DFT results

compound & case & functional & remark & result \\
\hline
antipolar Pbca phase of ZrO2 with Sm substituted on 6.25% of the cation sites and 1.56% of the O sites vacant for charge compensation & 0 GPa, Zr30Sm2O63 quasirandom supercell, single configuration & LDA & not checked against measurements; 4f levels left out & calculated band gap (counting any defect levels) 3.39 eV \\
Si(100)-(2×1) surface with every surface dimer terminated by one H per atom & etch step (*Si)SiCl3 → *SiCl + SiCl2(g) (SiCl2 leaving; once the site has reacted with 2 HCl), surface area of 1.18 nm² per cell & RPBE//r2SCAN+rVV10 & r2SCAN+rVV10 missed its lab check on desorption & reaction energy (to the separated products) 0.73 eV; desorption energy of the gaseous product -0.16 eV \\